harmonic transition-state theory on RPBE//rev-vdW-DF2 predicts that *CH3C(CH2)CHC(CH3)CH2O → *CH3C(CH)CHC(CH3)CH2O + *H over Ru(0001) has a log10 of the rate constant of the forward reaction in s⁻¹ at 200 °C of 10.9, a log10 of the rate constant of the forward reaction in s⁻¹ at 300 °C of 11.3, a log10 of the rate constant of the forward reaction in s⁻¹ at 400 °C of 11.7 and a 300 °C reverse rate constant per site at unit coverages, log10(k/s⁻¹) of 5.7.

harmonic transition-state theory on optB88-vdW//rev-vdW-DF2 gives the reaction CH3C(CH2)(CH3)N* → CH3C(CH2)CH3* + N* on Mo(110) (remark: the same calculation in rev-vdW-DF2 missed its lab check on barriers) a log10 of the rate constant of the forward reaction in s⁻¹ at 200 °C of 6.8, a log10 of the rate constant of the forward reaction in s⁻¹ at 300 °C of 7.9, a log10 of the rate constant of the forward reaction in s⁻¹ at 400 °C of 8.8 and a 300 °C reverse rate constant per site at unit coverages, log10(k/s⁻¹) of 3.6.